formula & symmetry & case & method & remark & result & experiment \\
\hline
PdAuAg$_2$ & Pmm2 & - & PBEsol & - & longest Au bond length in the first coordination shell 2.860 angstrom & - \\
zirconium silicate (ZrSiO$_4$) & F$\bar{4}$3m & - & PBE+U & doubtful & directional harmonic mean hole mass ⟨1/m$_h$*⟩⁻¹ 2.117 mₑ & - \\
CdSiMoO$_6$ & P312 & +2.4% uniaxial strain parallel to [1$\bar{1}$00] & PBEsol & - & atomic volume 11.3 Å³ per atom & - \\
SrCaZr$_2$O$_6$ & P4mm & - & r2SCAN+rVV10 & doubtful: it includes the strain energy of another functional's geometry & ΔE$_f$ -3.59 eV/atom & - \\
MgCo6Ge3Si3 & P-6m2 & +1.2% biaxial strain in the (0001) plane & PBEsol & - & D(E) averaged from about 0.4 eV below to about 0.4 eV above E$_F$ 0.540 states/eV per atom & - \\
Mo4AlC3 & P63/mmc & - & r2SCAN & - & density 7.656 g cm⁻³; average nearest-neighbour interatomic distance 2.211 angstrom; lattice parameter a 3.099 angstrom; lattice constant c 23.31 angstrom; d$_{avg}$ (Mo site to first-shell neighbours) 2.154 angstrom & - \\
InGaO$_3$ & R32 & - & r2SCAN & - & theoretical bandgap energy 2.37 eV & InGaO3 (β-Ga2O3 type, C2/m): band gap = 3.3 eV (approximate) \\
LaScTa2O8 & Cm, monoclinic & - & r2SCAN & - & atomic volume 13.4 Å³ per atom & - \\